| Crystal | Space group | System | Method | Remark | ε$_s$ | measured |
|---|---|---|---|---|---|---|
| ZnC$_4$H$_4$Se$_2$S$_2$ | No. 5 | - | r2SCAN | - | 4.8 | - |
| Cs$_2$SbF$_5$ | No. 63 | - | r2SCAN | - | 7.2 | - |
| KVOBr$_3$Cl | No. 1 | +1.5% (001) biaxial strain | PBEsol | doubtful | 8.6 | - |
| AlP | No. 136 | - | r²SCAN+D3(BJ)-ATM | - | 9.3 | AlP (zincblende, F-43m): static permittivity 9.8 |
| C | No. 227 | uniaxial [111] strain of -2.4% | r2SCAN | - | 5.8 | unstrained C (diamond, Fd-3m): static permittivity 5.5 |
| ordered ZnGa$_{1.5}$Al$_{0.5}$O$_4$ | No. 166 | +3% (0001) biaxial strain | r2SCAN | - | 11.4 | - |
| CsLaSe$_2$O$_8$ | No. 164 | with the lattice vectors of CsLaS$_2$O$_8$ | r2SCAN | - | 6.4 | - |
| LiGaSnS$_4$ | No. 82 | - | r2SCAN | - | 7.9 | - |
| HgBe$_3$S$_3$Se | No. 160 | uniaxial [11-20] strain of -1% | r2SCAN | - | 10.5 | - |
| Sr$_3$TaN$_3$ | No. 63 | - | PBEsol | doubtful | 19.2 | - |
| Na3AgAu2C6 | C2/m | - | PBEsol | doubtful | 7.4 | - |
| ordered CsK$_{1.5}$Na$_{0.5}$H$_2$Br | No. 38 | - | r2SCAN | - | 5.3 | - |
| KLiPdF$_6$ | No. 149 | with the lattice vectors of RbLiPdF$_6$ | PBEsol | - | 5.8 | - |
| CdB$_2$SiO$_6$ | No. 148 | - | r2SCAN | - | 8.8 | - |
| Na$_2$YAuI$_5$Br | No. 1 | - | PBEsol | - | 8.0 | - |
| CaY$_2$O$_4$ | No. 227 | - | r2SCAN | - | 12.6 | - |